wurtzite-structure GaN containing 16.7 at.% beryllium and 16.7 at.% titanium relative to total cations (stress-free, one quasi-random Ga32Be8Ti8N48 cell, uniform polarization reversal through the layered hexagonal structure) was studied in r2SCAN (remark: not checked against measurements), where its transition-state energy for polarization switching, relative to the initial polar state equals 316.0 meV per formula unit, its total energy change on polarization reversal with the dopant configuration frozen equals 0.0 meV per formula unit and its P$_{s}$ = ΔP/2 along the c axis equals 133.6 μC/cm².
Ir diffusion by exchange with a vacancy in titanium disilicide (Cmcm, No. 63) (on Si's site, paired with a vacancy of Si, axes a < c < b) was studied in r2SCAN, where its QTAIM charge of Ir in the ground-state configuration equals -1.60 e, its local magnetic moment on Ir in the most stable configuration equals 0 μ_B, its defect-induced volume change upon relaxation, lowest-energy state equals -0.9 Å^3, its minimum Ir-Si distance in the ground state equals 2.47 Å and its minimum Ir-Ti distance in the ground state equals 2.58 Å.
Si$_{3}$H$_{8}$(ads) → SiH$_{3}$SiHSiH$_{3}$(ads) + H(ads) on Mo$_{3}$Si(110) (Si termination, I precoverage 5.9 nm⁻²) (1.35 nm² cell) was studied in harmonic transition-state theory on RPBE//rev-vdW-DF2 (remark: the layer rearranges into a higher form than its reference, and a lower one may exist), where its log10(reaction probability per collision from the gas) at 300 °C, site blocking by the layer ignored equals -26.7.
an unsupported (11$\bar{2}$0) slab of corundum-type α-Al$_{2}$O$_{3}$ (space group R$\bar{3}$c) containing 6 cation layers (indexed on a 4.8 × 4.8 × 13.0 Å cell, with 1 × (O replaced by 2 Cl) on each face per 36 Å² cell) was studied in one-shot HSE06 on r²SCAN+rVV10 orbitals and geometries (remark: not checked against measurements; the k-mesh can miss a band edge), where its energy from the valence band maximum to the vacuum level (average of both surfaces) equals 8.39 eV, its E$_{ea}$ averaged over the two sides equals 1.94 eV and its calculated band gap (counting any surface states) equals 6.44 eV.
Within DD-PBE0 on HSE06 geometries, Mg on Hf's site next to a vacancy of O in HfO2 (Pca21) (charge -1, spin 1/2, on the O site with 3 Hf at a mean 2.10 Å, about C1 symmetry, nucleus: O with 4 Hf at 2.06 to 2.25 Å, 5.46 Å from the atom with the most spin) (remark: the electron may be partly the host's own) is found to have an isotropic hyperfine interaction with the oxygen-17 nucleus of -11.8 MHz, an axial component of the ¹⁷O hyperfine tensor, (A∥ − A$_{iso}$)/2 of -1.63 MHz, an e²qQ/h for ¹⁷O of -1.17 MHz and an integrated spin magnetization in the atom's Voronoi volume of 0.011 electrons.
A surface Si atom (bonded to 3 N, and to F of the adsorbate; 0.4 Å below the adsorbate-free surface's top heavy atom) beside reacted BF3 (split into BF2 (on N and Si) and F (on Si)) on pristine (0001) facet of β-phase Si$_{3}$N$_{4}$ (coverage 0.67 per nm²) was studied in HSE06 ΔSCF on r²SCAN+rVV10 geometries (remark: its lab check passed, but had no case like this; the surface is metastable, as it has a lower form; other products may be lower), where its BE(Si 2p3/2) relative to E$_{vac}$ of the surface prior to adsorption (single-line experimental calibration) equals 107.71 eV and its XPS chemical shift of Si 2p3/2 from the substrate component equals 0.89 eV.
Within optB86b-vdW, monolayer GaSe-type AlTe on a polar monolayer of α-In2Se3-type In2S3 (1×1 on 1×1 cells, the polar layer strained to fit, the polar layer's dipole away from GaSe-type AlTe, which lies on its sixfold side) (remark: not checked against measurements; rough, as the gap is nearly or fully closed) is found to have a vacuum-to-vacuum electrostatic potential step (top minus bottom) of -0.525 V.
the Si–O bond-breaking reaction of SiF$_{3}$-OAl(OH)$_{2}$(H$_{2}$O) (a molecular model of aluminum silicate) with HF and H$_{3}$O⁺ acting together in water (3 further explicit waters, etchant at 1 mol/L, its parts already together, associative path) was studied in ωB97M-V/SMD//B3LYP-D4 (remark: this method missed its lab check; includes the metal's uptake of water; the metal may hold too few waters; forms with a further bridge, which can be much lower, were left out), where its electronic energy of the reactant complex relative to the isolated reactants equals -152.4 kJ mol⁻¹, its electronic energy of the Si–F bond-forming first transition state with respect to the separated reactants equals -138.3 kJ mol⁻¹, its electronic energy ΔE of the first intermediate (an adduct) with the separated reactants as zero equals -166.7 kJ mol⁻¹, its ΔE(TS2, 2 H transfers) relative to separated reactants equals -117.3 kJ mol⁻¹, its electronic energy ΔE of intermediate 2 (adduct) referenced to the free reactants equals -141.6 kJ mol⁻¹ and its E$_{elec}$ of the Si–O bond-forming transition state TS3 relative to the sum of the isolated reactant energies equals -130.5 kJ mol⁻¹.
Within r²SCAN ΔSCF on HSE06 geometries, an O atom (bonded to 1 Si at 1.61 Å and 1 Hf at 2.02 Å with an angle of 149°; 3.3 Å from the defect's centre; 0.2 Å into the amorphous SiO2 from the interface) at interstitial O (charge 0; 0.3 Å into the amorphous HfO2 from the interface) in a stack of amorphous HfO2 on amorphous SiO2 (remark: atoms' shifts narrowly missed their lab check; one small model of the interface; a lower structure may be missing) is found to have a ΔE$_{B}$(O 1s) relative to the same atom in the defect-free system of -0.06 eV.
A substitutional S atom in elemental silicon (charge +1, spin 1/2, about Td symmetry, nucleus: S with 4 Si at 2.44 Å, part of the defect, 2.44 Å from the atom with the most spin) was studied in DD-PBE0 on HSE06 geometries, where its ³³S nuclear quadrupole coupling constant equals 0.00 MHz and its integrated spin magnetization in the atom's Voronoi volume equals 0.046 electrons.
Within RPBE on r²SCAN geometries, migration of the Sb interstitial in Ta$_{4}$N$_{5}$ (I4/m, No. 87) (remark: not checked against measurements; a lower, disordered structure isn't counted; a lower resting form isn't counted; a lower path may be missing) is found to have an activation energy for migration in the [001] direction of 3.86 eV, an upper bound on the migration barrier for three-dimensional diffusion of 4.18 eV, a solution energy at the highest saddle point, relative to bulk Sb of 10.97 eV and a migration barrier for purely interstitial diffusion, without occupying a host lattice site of 3.53 eV.
Within B3LYP-D4/C-PCM with no outer waters, aqueous [Sb(C2H4NO2)(OH)5]⁻ (octahedral, singlet, ligand bound by 1 amine N; ligand, in any protonation state: glycinate) is found to have a d(O–H) of the most positively charged hydrogen of 0.971 Å, a zero-point energy of 359.7 kJ mol⁻¹ and a coordination number of Sb of 6.